First-principles data

Nb3W5 [Im-3m]
functional: r2SCAN meta-GGA
shear modulus: 103 GPa
Young's modulus: 273 GPa

orthorhombic Pd<sub>2</sub>LaBa [Pmn2<sub>1</sub>]
functional: r2SCAN meta-GGA
shear modulus: 15 GPa
Young's modulus: 42 GPa

orthorhombic GaTi<sub>4</sub>ZrHfCsSi<sub>9</sub>Te<sub>2</sub> [Pmm2]
functional: r2SCAN+rVV10
shear modulus: 73 GPa
Young's modulus: 176 GPa

trigonal SiB<sub>5</sub>CP<sub>5</sub> [P3m1]
functional: r2SCAN+rVV10
shear modulus: 174 GPa
Young's modulus: 393 GPa